| crystal | symmetry | system | method | remark | surface energy [J/m²] |
|---|---|---|---|---|---|
| V5B6(151) | Cmmm | - | r2SCAN | - | 3.49 |
| Hf6NiAlSb(21-30) | P-62c | no spin | r2SCAN | - | 1.99 |
| Ti8Ga4N(10-12) | P63/mmc | - | r2SCAN | - | 1.86 |
| PbHg4Zn4Sn3O16(101) | P2 | - | r2SCAN | - | 1.00 |
| Cr5B6(170) | Cmmm | - | r2SCAN | - | 2.96 |
| pyrochlore Tl2Ge2O7(111) | - | - | r2SCAN | may be polar | 1.22 |
| Er2OsIr | P4/mmm | (210) surface | r2SCAN | - | 1.73 |
| TaW4 | C2/m | (103) surface | r2SCAN | - | 3.37 |
| Co3Ni | Pmma | (102) surface | r2SCAN | - | 2.53 |
| CoNi | Pmma | (011) surface | PBEsol | - | 2.61 |
| Pt4InSn | Pmc21 | (130) surface | r2SCAN | - | 1.16 |
| Zr5Te4(120) | I4/m | - | r2SCAN | - | 0.63 |
| Ta4Ga2N(103) | P4/mmm | - | r2SCAN | - | 1.69 |
| Y3P(10-11) | P63/mmc | - | PBEsol | - | 1.05 |
| Hf3P(001) | Cmcm | - | r2SCAN | - | 2.12 |
| Hf6PtSb2(21-31) | P-62m | - | r2SCAN | - | 1.84 |